1. a-AlF3, reaction Al(acac)2* + F* + Hacac(g) → Al(acac)3* + HF(g) at a top Al atom (originally bonded to 5 F), simulation cell with a 1.39 nm² cross-section parallel to the surface: ωB97M-V//r²SCAN+rVV10 (remark: not checked against measurements; a state may be metastable; crowded by its periodic images; one site of one small amorphous model) ΔE_uptake of the ligand 0.68 eV
2. fluorinated α-Al2O3(0001) with 10.2 F/nm², reaction Al(OCH3)* + F* + CH3OH(g) → Al(OCH3)2* + HF(g) at a top Al atom (originally bonded to 3 F and 3 O), rebuilt surface, 1.37 nm² simulation cell: RPBE//r²SCAN+rVV10 (remark: not checked against measurements; the starting site has a lower form; the surface has many rebuilt forms, and lower ones may exist) ΔE_uptake of the ligand 0.17 eV
3. m-HfO2(-111) chlorinated to 9.2 Cl per nm², reaction Hf* + NMe3(g) → Hf(NMe3)* at a top Hf atom (originally bonded to 4 O and 3 Cl), simulation cell with a 1.31 nm² cross-section parallel to the surface: r²SCAN+rVV10 (remark: not checked against measurements; includes the strain of a crowded layer; may include a rearrangement of the surface) ΔE_uptake of the ligand -1.40 eV
4. HfF4(100), reaction HfBr2* + F* + SiBr4(g) → HfBr3* + SiFBr3(g) at a top Hf atom (originally bonded to 6 F), simulation cell with a 1.52 nm² cross-section parallel to the surface: ωB97M-V//r²SCAN+rVV10 (remark: not checked against measurements; a state may be metastable) ΔE_uptake of the ligand 0.10 eV